Computed values

crystal	symmetry	method	remark	result
Sr2ThLi2Te5	C2/m	DFT (PBEsol)	-	m_e* 0.43 m_e
Zn2SiO4	I-42m	rigid-ion Morse (force field)	without LO-TO splitting	highest phonon wavenumber at q = 0 (without LO–TO splitting) 879 cm^-1